We ran RPBE//rev-vdW-DF2 on CH2NH adsorbed on Si-terminated Mo5Si3(110) (remark: the same calculation in rev-vdW-DF2 missed its lab check) and found that its adsorption energy (negative if bound) is -1.39 eV and its formation energy (against CH4(g), NH3(g) and H2(g)) is 1.07 eV.
When an O atom (bonded to 4 In at 2.18 to 2.34 Å) in amorphous indium gallium oxide with an atomic In:Ga ratio of 3:1 (defect-free, quenched sample 1) is calculated with LAK on r²SCAN geometries (remark: such values missed their lab check; a learned potential made the glass), the quadrupole coupling C_Q of ¹⁷O is 2.19 MHz.